Formula, Space group, Method, Calculated excess of the least direct gap over the band gap in TASK [eV]
Pt3BrCl5, Cm, TASK, 0.26
monoclinic LiTi₂N₃, #12, TASK, 0.73
monoclinic KLaSiS₄, #4, TASK, 0.06
orthorhombic Cs₂NiSbAs, #40, TASK, 0.06
orthorhombic Li₂CdSiO₄, #31, TASK, 0.26
hexagonal BaHgO₂, #194, TASK, 0.50
triclinic NaF₂(BF₄), #2, TASK, 0.01
tetragonal Li₂BaSnS₄, #121, TASK, 0.00